Within r²SCAN, CrMo2NbO6 in R3, #146 (remark: doubtful) is found to have an enthalpy of formation of -2.08 eV per atom.
Li2NaH3I2ClBr3 in P1, #1 was studied in PET-OMat-S+D3(BJ) (machine-learned potential), where its enthalpy of formation equals -1.04 eV per atom.
Within SCAN+rVV10, BiLaO2Te in I4mm, #107 is found to have an enthalpy of formation of -2.10 eV per atom.
Within WC, CdSrNBr in R-3m, #166 (remark: doubtful: it includes the strain energy of another functional's geometry) is found to have an enthalpy of formation of -0.78 eV per atom.
Within AM05, HgZn3TeSe3 in Pm is found to have an enthalpy of formation of -0.48 eV per atom.
Within r²SCAN, Sn2Cd2Sr in I4/mmm, #139 is found to have an enthalpy of formation of -0.37 eV per atom.
HfScLaBaO6 in R3, #146 was studied in r²SCAN, where its enthalpy of formation equals -3.60 eV per atom.
Within r²SCAN, CdGaSbS in R3m is found to have an enthalpy of formation of -0.50 eV per atom.
Within PET-MAD-S 1.6 (machine-learned potential), AlIn4N4Sb in R3m, #160 is found to have an enthalpy of formation of -0.26 eV per atom.
InAl2Co6Hf3 in Immm, #71 was studied in mBEEF (remark: doubtful: it includes the strain energy of another functional's geometry), where its enthalpy of formation equals -0.58 eV per atom.
Within r²SCAN, In2AsBi in I-42d, #122 is found to have an enthalpy of formation of -0.22 eV per atom.
Within HSE06, NiGaP in F-43m (remark: doubtful: it includes the strain energy of another functional's geometry) is found to have an enthalpy of formation of -0.35 eV per atom.
AgAuSc2 in P4/mmm, #123 was studied in MS2 (remark: doubtful: it includes the strain energy of another functional's geometry), where its enthalpy of formation equals -0.58 eV per atom.
Within r2SCAN+rVV10, FeK2GeTe4 in I-42m, #121 is found to have an enthalpy of formation of -0.57 eV per atom.
Within optB88-vdW, TaNbS3Te in P3m1, #156 (remark: doubtful: it includes the strain energy of another functional's geometry) is found to have an enthalpy of formation of -1.04 eV per atom.
MgPt2Si2 in C2/m was studied in rev-vdW-DF2, where its enthalpy of formation equals -0.61 eV per atom.
Zn3Ni2Co in P4/mmm, #123 was studied in GGA-PBEsol, where its enthalpy of formation equals -0.18 eV per atom.
CaSrAsBr in R3m, #160 was studied in HSE06 (remark: doubtful: it includes the strain energy of another functional's geometry), where its enthalpy of formation equals -1.74 eV per atom.
Ti2InO in P63/mmc was studied in r²SCAN, where its enthalpy of formation equals -1.44 eV per atom.
Within HSE06, AlInLaGe2 in P3m1, #156 (remark: doubtful: it includes the strain energy of another functional's geometry) is found to have an enthalpy of formation of -0.45 eV per atom.
Within GGA-PBEsol, InNiTi in P-62m, #189 is found to have an enthalpy of formation of -0.31 eV per atom.
Within SevenNet-0 (machine-learned potential), AuKC2 in P4/mmm, #123 is found to have an enthalpy of formation of 0.10 eV per atom.
TiMg in P-6m2, #187 was studied in r2SCAN+rVV10 (remark: doubtful: it includes the strain energy of another functional's geometry), where its enthalpy of formation equals 0.06 eV per atom.
WCaSr2O6 in C2/m, #12 was studied in r2SCAN+rVV10, where its enthalpy of formation equals -3.11 eV per atom.
Ca4P2HI in R-3m was studied in GGA-PBEsol, where its enthalpy of formation equals -1.18 eV per atom.
Cu3Hf2Sc in P4/mmm, #123 was studied in PET-OMAD-S (machine-learned potential), where its enthalpy of formation equals -0.16 eV per atom.
Within OFR2, Ru2TaTi in Cmcm, #63 (remark: doubtful: it includes the strain energy of another functional's geometry) is found to have an enthalpy of formation of -0.54 eV per atom.
Within GGA-PBEsol, LiCd2AlO4 in I-42m is found to have an enthalpy of formation of -1.84 eV per atom.
SnSc2O in R-3m, #166 was studied in r2SCAN+D3(BJ)-ATM, where its enthalpy of formation equals -1.87 eV per atom.
Within r²SCAN, Ti2GeSi3 in C2 is found to have an enthalpy of formation of -0.48 eV per atom.
Within LDA, GaCu4Sc in Cmmm, #65 is found to have an enthalpy of formation of -0.26 eV per atom.
Within SevenNet-l3i5 (machine-learned potential), IrNb8 in I4/mmm, #139 is found to have an enthalpy of formation of -0.13 eV per atom.